Simulation summary

Compound, Case, Functional, Remark, Result
gas-phase reaction NBr → N + Br, -, ωB97M(2)//PBE0-D3(BJ), not checked against measurements, bond dissociation enthalpy at 298 K 199.3 kJ/mol
gas-phase reaction TaCl4(OEt) → TaCl3(OEt) + Cl, -, CCSD(T)//PBE0-D3(BJ), -, bond dissociation enthalpy at 298 K 376.7 kJ/mol
gas-phase reaction AlMe3(PMe3) → AlMe3 + PMe3, -, PBE0-D3(BJ), this method missed its lab check, bond dissociation enthalpy at 298 K 97.4 kJ/mol; reaction entropy at 298 K and 1 bar 158 J/(mol K)
gas-phase reaction Ti(SiH3)(NMe2)3 → Ti(SiH3)(NMe2)2 + NMe2, -, CCSD(T)//PBE0-D3(BJ), not checked against measurements, bond dissociation enthalpy at 298 K 379.0 kJ/mol
gas-phase reaction TiCl3(hfac) → TiCl3 + hfac, hfac: hexafluoroacetylacetonato, r²SCAN-D4//PBE0-D3(BJ), not checked against measurements, bond dissociation enthalpy at 298 K 387.9 kJ/mol
gas-phase reaction SiF3Cl → SiF3 + Cl, -, CCSD(T)//PBE0-D3(BJ), -, bond dissociation enthalpy at 298 K 488.2 kJ/mol
the gas-phase reaction Mg(acac)2(PH3) → Mg(acac)2 + PH3, acac: acetylacetonato, PBE0-D3(BJ), not checked against measurements; a ligand is only loosely held, bond dissociation enthalpy at 298 K 11.4 kJ/mol; reaction entropy at 298 K and 1 bar 108 J/(mol K)
gas-phase reaction Ga(OAc) → Ga + OAc, -, PBE0-D3(BJ), not checked against measurements, bond dissociation enthalpy at 298 K 437.1 kJ/mol; reaction entropy at 298 K and 1 bar 124 J/(mol K)
gas-phase reaction Ru(allyl)2(CO)2 → Ru(allyl)(CO)2 + allyl, -, r²SCAN-D4//PBE0-D3(BJ), not checked against measurements, bond dissociation enthalpy at 298 K 221.9 kJ/mol
gas-phase reaction In(hfac) → In + hfac, hfac: hexafluoroacetylacetonato, ωB97M-V//PBE0-D3(BJ), not checked against measurements; spin-orbit coupling is treated only roughly, bond dissociation enthalpy at 298 K 409.0 kJ/mol; Gibbs energy of reaction at 298 K and 1 bar 366 kJ/mol; Gibbs energy of reaction at 500 K and 1 bar 336 kJ/mol; Gibbs energy of reaction at 700 K and 1 bar 305 kJ/mol
gas-phase reaction SnH2(NHMe2) → SnH2 + HNMe2, -, ωB97M-V//PBE0-D3(BJ), not checked against measurements, bond dissociation enthalpy at 298 K 103.2 kJ/mol; Gibbs energy of reaction at 298 K and 1 bar 59 kJ/mol; Gibbs energy of reaction at 500 K and 1 bar 29 kJ/mol; Gibbs energy of reaction at 700 K and 1 bar -1 kJ/mol
gas-phase reaction IrI → Ir + I, -, ωB97M(2)//PBE0-D3(BJ), not checked against measurements; spin-orbit coupling is treated only roughly, bond dissociation enthalpy at 298 K 258.8 kJ/mol
gas-phase reaction TaF4(OH) → TaF4 + OH, -, ωB97M(2)//PBE0-D3(BJ), not checked against measurements, bond dissociation enthalpy at 298 K 485.3 kJ/mol
the gas-phase reaction FeCp(SiH3)(CO)2 → FeCp(CO)2 + SiH3, -, CCSD(T)//PBE0-D3(BJ), not checked against measurements; a large T1 diagnostic, bond dissociation enthalpy at 298 K 272.3 kJ/mol
gas-phase reaction InMe2I → InMeI + Me, -, CCSD(T)//PBE0-D3(BJ), not checked against measurements, bond dissociation enthalpy at 298 K 256.3 kJ/mol
gas-phase reaction SiH3I → SiH2I + H, -, ωB97M-V//PBE0-D3(BJ), -, bond dissociation enthalpy at 298 K 377.5 kJ/mol; Gibbs energy of reaction at 298 K and 1 bar 340 kJ/mol; Gibbs energy of reaction at 500 K and 1 bar 314 kJ/mol; Gibbs energy of reaction at 700 K and 1 bar 287 kJ/mol
gas-phase reaction Sc(iBu)Cl2 → ScCl2 + iBu, -, r²SCAN-D4//PBE0-D3(BJ), not checked against measurements, bond dissociation enthalpy at 298 K 274.2 kJ/mol
gas-phase reaction AlCl2(SH) → AlCl2 + SH, -, ωB97M-V//PBE0-D3(BJ), not checked against measurements, bond dissociation enthalpy at 298 K 395.9 kJ/mol; Gibbs energy of reaction at 298 K and 1 bar 352 kJ/mol; Gibbs energy of reaction at 500 K and 1 bar 322 kJ/mol; Gibbs energy of reaction at 700 K and 1 bar 293 kJ/mol
gas-phase reaction AlH2(vinyl) → AlH2 + vinyl, -, CCSD(T)//PBE0-D3(BJ), not checked against measurements, bond dissociation enthalpy at 298 K 380.8 kJ/mol
gas-phase reaction TiMe(OMe)3 → TiMe(OMe)2 + OMe, -, ωB97M-V//PBE0-D3(BJ), "not checked against measurements; unsure, as CCSD(T) disagrees", bond dissociation enthalpy at 298 K 403.1 kJ/mol; Gibbs energy of reaction at 298 K and 1 bar 346 kJ/mol; Gibbs energy of reaction at 500 K and 1 bar 305 kJ/mol; Gibbs energy of reaction at 700 K and 1 bar 264 kJ/mol
gas-phase reaction SiCl4(thf) → SiCl4 + THF, thf: tetrahydrofuran, CCSD(T)//PBE0-D3(BJ), not checked against measurements; a ligand is only loosely held, bond dissociation enthalpy at 298 K 14.7 kJ/mol
gas-phase reaction Ti(iPr)(NMe2)3 → Ti(NMe2)3 + iPr, -, PBE0-D3(BJ), -, bond dissociation enthalpy at 298 K 220.1 kJ/mol; reaction entropy at 298 K and 1 bar 194 J/(mol K)
gas-phase reaction WI5 → WI4 + I, -, PBE0-D3(BJ), -, bond dissociation enthalpy at 298 K 119.6 kJ/mol; reaction entropy at 298 K and 1 bar 121 J/(mol K)
gas-phase reaction WOCl4 → WCl4 + O, -, ωB97M-V//PBE0-D3(BJ), "not checked against measurements; unsure, as CCSD(T) disagrees", bond dissociation enthalpy at 298 K 558.9 kJ/mol; Gibbs energy of reaction at 298 K and 1 bar 512 kJ/mol; Gibbs energy of reaction at 500 K and 1 bar 482 kJ/mol; Gibbs energy of reaction at 700 K and 1 bar 453 kJ/mol